Calculations on NiPtO3 in R-3 with vdW-DF2 (remark: doubtful: it includes the strain energy of another functional's geometry) yield a ΔEf of -0.8 eV/atom.
With SCAN+rVV10, we obtain for PbCdSn2Sb4 in I-4 a ΔEf of 0.1 eV/atom.
With HSE, we obtain for Ge3Si3C2 in Cm a ΔEf of 0.3 eV/atom.
With GGA-PBEsol, we obtain for NaSbSSe in R3m a ΔEf of -0.6 eV/atom.
Calculations on CsTiO6Cl in P312 with DFT-LDA (remark: doubtful: it includes the strain energy of another functional's geometry) yield a ΔEf of -1.4 eV/atom.
With r²SCAN, we obtain for ZnSn5 in Cmmm (remark: doubtful: it relaxed to a cell whose proportions differ from the given one's by over 8%) a ΔEf of 0.2 eV/atom.
Calculations on CdZn4Se5 in R3m with DFT-LDA (remark: doubtful: it includes the strain energy of another functional's geometry) yield a ΔEf of -0.6 eV/atom.
Calculations on Y4AlGaSi4 in C2/m with AM05 yield a ΔEf of -0.8 eV/atom.
With MS0, we obtain for HfNi2Si2 in I4/mmm a ΔEf of -0.6 eV/atom.
Calculations on TiRhZn in C2/c with r2SCAN+SOC yield a ΔEf of -0.6 eV/atom.
Calculations on MgScInGa in Pmmm with GGA-PBEsol yield a ΔEf of -0.4 eV/atom.
With RPA@r2SCAN, we obtain for ZnBiAsSe in R3m a ΔEf of -0.3 eV/atom.
With r²SCAN, we obtain for Ti2WC2Si in P3m1 a ΔEf of -0.6 eV/atom.
Calculations on InGa2BSb4 in Pm with WC (remark: doubtful: it includes the strain energy of another functional's geometry) yield a ΔEf of 0.1 eV/atom.
Calculations on CsKLi2Te2 in P4mm with HSE (remark: doubtful: it includes the strain energy of another functional's geometry) yield a ΔEf of -1.2 eV/atom.
With mBEEF, we obtain for Hg4BiSb7 in P3m1 a ΔEf of 0.0 eV/atom.
Calculations on GaAl3Sb4 in Pmm2 with vdW-DF2 yield a ΔEf of -0.3 eV/atom.
With HSE, we obtain for KLiHgF6 in P312 a ΔEf of -1.7 eV/atom.
Calculations on Cs2Li2SeTe in P4mm with PET-OMAD-S (machine-learned potential) yield a ΔEf of -1.1 eV/atom.
With r²SCAN, we obtain for CsKBrI in R3m a ΔEf of -2.0 eV/atom.
With optB88-vdW, we obtain for HfZrTiTeO5 in P1 (remark: doubtful: it includes the strain energy of another functional's geometry) a ΔEf of -3.0 eV/atom.
With GGA-PBEsol, we obtain for MoSe3 in Im-3 a ΔEf of -0.3 eV/atom.
Calculations on YGaAs2 in P-4m2 with PET-MAD-S 1.6 (machine-learned potential) yield a ΔEf of -0.7 eV/atom.
Calculations on Zn5S4Te in R3m with PBEsol+D3(BJ) yield a ΔEf of -0.7 eV/atom.